Calculated properties

5-atom Fe cluster on the bare RuAl(110) surface, lowest-energy structure lying parallel to the surface / PBEsol (remark: its magnetic state differs between methods) / shortest Fe-Fe distance in the cluster 2.29 Å / minimum distance to surface Ru atoms 2.32 Å / total Bader charge of the cluster -0.11 e / net Hirshfeld spin moment of the cluster 8.4 Bohr magnetons / binding energy of the cluster to the surface, relative to the free cluster in the same frozen geometry (positive if bound) 13.28 eV
a 5-atom Fe cluster on Ir(111), lowest heaped or upright form / r2SCAN+rVV10 / shortest Fe-Fe distance in the cluster 2.40 Å / minimum distance to surface Ir atoms 2.43 Å / total Bader charge of the cluster 1.91 e / net Hirshfeld spin moment of the cluster 16.4 Bohr magnetons / binding energy of the cluster to the surface, relative to the free cluster in the same frozen geometry (positive if bound) 12.85 eV